First-principles data

Ni5O8 in Imm2, #44 by r2SCAN+U -> theoretical minimum direct band gap 0.55 eV